Simulation summary

We ran RPBE//rev-vdW-DF2 on the reaction 5 Ni(CH2CHCH2)Cp(g) + 8 AlCl3(g) + 29/2 H2(g) → Ni5Al3(s) + 5 AlCp(g) + 5 C2H2(g) + 5 CH4(g) + 24 HCl(g) (remark: this method missed its lab check, putting depositions too far uphill) and found that its electronic reaction energy is 24.40 eV, its reaction free energy with each gas at 1 bar (200 °C) is 16.03 eV, its reaction free energy with each gas at 1 bar (300 °C) is 14.30 eV and its reaction free energy with each gas at 1 bar (400 °C) is 12.59 eV.